First-principles data

- orthorhombic PtOF2 (space group P21212): r2SCAN+rVV10 magnetization M 0.00 μ_B/atom
- tetragonal BaLaFeMoO6 (space group P-42c): r2SCAN+U magnetization M 0.00 μ_B/atom
- orthorhombic LiTaNb2N4 (space group Pnn2): DFT (r2SCAN) magnetization M 0.00 μ_B/atom
- tetragonal Ta2RuSi (space group P42/n): DFT (r2SCAN) magnetization M 0.00 μ_B/atom
- orthorhombic Ca3Cu4O7 (space group Cmmm): r2SCAN+U magnetization M 0.00 μ_B/atom
- monoclinic Al4Ru3O12 (space group P21/c): DFT (r2SCAN) magnetization M 0.00 μ_B/atom
- tetragonal gadolinium monoxide (space group P4/mmm): DFT (r2SCAN) (remark: the magnetic order is undecided) magnetization M 2.03 μ_B/atom
- tetragonal ScIrSbTe5 (space group P4/nmm): r2SCAN+rVV10 magnetization M 0.00 μ_B/atom